Computed values

ScInTeO6 in P-31c
functional: r2SCAN
calculated minimum direct band gap with spin-orbit coupling: 2.73 eV

W3VNb4 in No. 47
functional: r2SCAN
magnetization M: 0.0 μB/atom

AuCu6Pt5 in No. 65
functional: r2SCAN
interband ε2 at 0.5 eV: 58
interband ε2 at 0.75 eV: 41
interband ε2 at 1 eV: 33
interband ε2 at 1.25 eV: 26
interband ε2 at 1.5 eV: 23
interband ε2 at 2 eV: 16

Ca2InGaTe5 in Cmc21
functional: r2SCAN+rVV10
theoretical density: 5.42 g cm⁻³

AlPd4La in No. 65
functional: r2SCAN
5d-projected local density of states at the Fermi level per eV per lanthanum atom: 0.39
4f-projected local density of states at the Fermi level per eV per lanthanum atom: 0.046
4d-projected local density of states at the Fermi level per eV per palladium atom: 0.12
3p-projected local density of states at the Fermi level per eV per aluminum atom: 0.40

ScAuGeS3 in No. 63
functional: r2SCAN shifted to the HSE06 gap
refractive index na at 589 nm: 4.35
b-axis refractive index at 589 nm: 5.06
refractive index for 589 nm light polarised parallel to the c-axis: 4.32

AcNiPuS4 in P-1
functional: HSE06
calculated E_gap: 1.2 eV

Mn4MoHf in No. 216
functional: r2SCAN
average on-site plus induced spin moment μs per Mn: 2.65 μ_B

Tl2Cs2Se3 in No. 12
functional: r2SCAN + spin-orbit coupling
r²SCAN energy gap with spin-orbit interaction: 0.41 eV

Ti2ZrBa3O9 in No. 164
functional: r2SCAN
ΔE(VB1–VB2): 0.00 eV

MnF5 in Pbcm
functional: r2SCAN+U+rVV10
average volume per atom: 12 Å³/atom

VCrMg6O8 in No. 123
functional: r2SCAN+U
3d-projected local density of states at the Fermi level per eV per chromium atom: 0.52
3d-projected local density of states at the Fermi level per eV per vanadium atom: 0.024
2p-projected local density of states at the Fermi level per eV per oxygen atom: 0.015

Ir9Hf2Sc in No. 123
functional: r2SCAN
average volume of scandium atoms by Bader partitioning: 8.7 Å^3
average volume of hafnium atoms by Bader partitioning: 10.8 Å^3
average volume of iridium atoms by Bader partitioning: 16.9 Å^3

Hf7CeO16 in No. 1
functional: GW (G₀W₀@r2SCAN)
Z factor at the valence band edge: 0.76
QP weight at the CBM: 0.59

Zr5SiSb2 in No. 140
functional: r2SCAN
bulk modulus K: 123 GPa

Sr2Au3P in Pmm2
functional: r2SCAN
4d-projected local density of states at the Fermi level per eV per strontium atom: 0.31
5d-projected local density of states at the Fermi level per eV per gold atom: 0.049
3p-projected local density of states at the Fermi level per eV per phosphorus atom: 0.23

BaZrSe3 in C2221
functional: r2SCAN+rVV10
optical reflectivity R at 450 nm: 33 %
optical reflectivity R at 550 nm: 31 %
optical reflectivity R at 633 nm: 28 %
optical reflectivity R at 650 nm: 27 %

Ag4SiS4 in No. 5
functional: r2SCAN
principal EFG component Vzz at the Si site: -1.01 ×10²¹ V/m²
η of the EFG at Si: 0.29

ScPdSn in P-62c
functional: r2SCAN
dNN(Pd–Sn): 2.73 angstrom
dNN(Sc–Pd): 2.86 angstrom

C6H7NO3 in No. 11
functional: r2SCAN+rVV10
principal EFG component Vzz at the N site: 11.9 ×10²¹ V/m²
η of the EFG at N: 0.75
magnitude of the N quadrupole coupling constant: 5.88 MHz
highest-frequency N NQR line: 5.51 MHz

Mn2NiN in P63/mmc
functional: r2SCAN
per-atom electron population of the occupied Mn(3d) states: 5.5
occupied Mn 3d band centre relative to EF: -3.21 eV
per-atom electron population of the occupied Ni(3d) states: 8.8
occupied Ni 3d band centre relative to EF: -1.84 eV
per-atom electron population of the occupied N(2p) states: 4.4
occupied N 2p band centre relative to EF: -5.62 eV

Au2NiMo in No. 99
functional: r2SCAN
spectral position of the reflectivity minimum: 410 nm
dip reflectivity R_dip: 55 %

bismuth nickelate (BiNiO3) in No. 146
functional: r2SCAN+U
G-modulus: 62.0 GPa
elastic modulus (E): 159 GPa
Poisson's coefficient ν: 0.28
theoretical density: 9.05 g cm⁻³
B: 116 GPa
Ranganathan–Ostoja-Starzewski anisotropy index: 0.21

ScPt in Pnma
functional: r2SCAN
DOS at EF with SOC: 0.58 per eV per atom
E_coh (SOC): 5.86 eV/atom

BiSnAg4 in No. 216
functional: r2SCAN
bulk modulus K: 78 GPa

Ga2Nb3TaB2 in No. 156
functional: r2SCAN
principal EFG component Vzz at the Ta site: 9.07 ×10²¹ V/m²
η of the EFG at Ta: 0.00
magnitude of the Ta quadrupole coupling constant: 695 MHz
highest-frequency Ta NQR line: 149 MHz

Ti2Mn4Ga3C3 in C2/c
functional: r2SCAN
3d-projected local density of states at the Fermi level per eV per titanium atom: 0.69
3d-projected local density of states at the Fermi level per eV per manganese atom: 0.67
4s-projected local density of states at the Fermi level per eV per gallium atom: 0.032
4p-projected local density of states at the Fermi level per eV per gallium atom: 0.15
2p-projected local density of states at the Fermi level per eV per carbon atom: 0.15

InSr2NaCl6 in No. 146
functional: r2SCAN+rVV10
heat of formation: -2.3 eV/atom

Sc4Ni2InSi4 in C2/m
functional: r2SCAN
interband ε2 at 0.5 eV: 49
interband ε2 at 0.75 eV: 30
interband ε2 at 1 eV: 32
interband ε2 at 1.25 eV: 27
interband ε2 at 1.5 eV: 23
interband ε2 at 2 eV: 20

AgRh2Mg3 in No. 65
functional: r2SCAN
stiffness matrix element C11: 190 GPa
stiffness matrix element C12: 56.4 GPa
stiffness matrix element C13: 76.1 GPa
stiffness matrix element C22: 190 GPa
stiffness matrix element C23: 79.9 GPa
stiffness matrix element C33: 166 GPa

In3AuPtSc3 in No. 174
functional: r2SCAN
optical reflectivity R at 450 nm: 48 %
optical reflectivity R at 550 nm: 54 %
optical reflectivity R at 633 nm: 58 %
optical reflectivity R at 650 nm: 60 %

Co4NbB2 in No. 65
functional: r2SCAN
magnetization M: 0.8 μB/atom